With DFT-r2SCAN, we obtain for ordered Hf0.5Ti0.5MoN in Pm a density of states within about 0.4 eV of the Fermi energy of 0.430 states/eV per atom. Calculations on Pt at the Pd position (Pt_Pd) (next to 6 Ag, 4 Pd and 2 Sn) in intermetallic Pd3Ag2Sn in P2/m (1 out of 12) with PET-OMAD-S (machine-learned potential) yield a substitution energy E_sub of 0.2 eV.